Simulation summary

Calculations on BaAgAuZn [R3m] with r²SCAN yield a bandwidth of hyperbolic dispersion of 0.00 eV and a mean imaginary dielectric constant ε₂ due to interband transitions at wavelengths of 800 to 2500 nm of 32.
Calculations on Rb4TlCu3F12 [Im-3m] with r2SCAN+U yield a formation enthalpy of -2.4 eV per atom.